Calculated properties

At the r2SCAN meta-GGA level, migration of the Cl$_{\mathrm{O}}$–v$_{\mathrm{O}}$ pair in C-type Y$_{2}$O$_{3}$ (path: the lowest for long-range travel, charge +1) (remark: a change of spin could lower the barrier; a rival form or path lies close; not checked against measurements) shows a migration barrier at a hydrostatic volume change of -1.5% of 2.101 eV, a migration barrier at a hydrostatic volume change of +1.5% of 2.061 eV, a migration barrier at -2% biaxial strain in the (001) plane in the most favourable orientation of 2.035 eV, a migration barrier at +2% biaxial strain in the (001) plane in the most favourable orientation of 1.947 eV, a migration barrier at -1% strain under uniaxial stress along [110] in the most favourable orientation of 2.055 eV and a migration barrier at +1% strain under uniaxial stress along [110] in the most favourable orientation of 2.067 eV.
At the r²SCAN ΔSCF level, a vacancy of O next to interstitial H in wurtzite BeO in P63mc (charge +1, atom: O with 4 Be at 1.58 to 1.68 Å, 2.7 Å from the defect) (remark: such values missed their lab check; the H fills the vacancy) shows a core-level O 1s binding-energy shift (relative to the perfect crystal) of 0.80 eV, an initial-state part of the O 1s shift (relative to the perfect crystal) of 0.83 eV and a final-state (screening) part of the O 1s shift (relative to the perfect crystal) of -0.03 eV.
At the LAK on r²SCAN geometries level, the P-4m2 phase of InAlP$_{2}$ with carbon substituted for 6.25% of its indium atoms (6.8×10²⁰ dopants per cm³) (ordered (non-random) alloy, ordered array of neutral dopants, undoped-host r2SCAN cell, site point group Cs, SOC off) (remark: not checked against measurements; another form is close in energy, and other methods may prefer it) shows a calculated mean energy of the majority-spin C p level in the gap (above the valence band edge) of 0.44 eV, a calculated bottom of the majority-spin C p level in the gap (above the valence band edge) of 0.39 eV, a calculated top of the majority-spin C p level in the gap (above the valence band edge) of 0.48 eV, a filling of the majority-spin C p level in the gap of 100 % and a share on C of the majority-spin C p level in the gap of 31 %.
According to r2SCAN meta-GGA, a Ga atom (bonded to 4 O; 3.29 Å from the defect) at interstitial H (charge -1; as a hydroxyl; nearest metals Ga at 2.5 Å, Zn at 2.6 Å, Ga at 2.7 Å, Zn at 2.8 Å and Ga at 3.0 Å) in gallium zinc oxide (amorphous, 5 Ga per 1 Zn) (remark: not checked against measurements; a learned potential made the glass; metals trap two of the electrons; without the cell's charged background, about 0.2 eV higher per unit of positive charge; with the core hole its sign may differ) has an initial-state Ga 1s binding-energy shift (relative to its element's mean in the defect-free film) of 0.08 eV and an initial-state Ga 1s binding-energy shift (relative to the same atom without the defect) of -0.01 eV.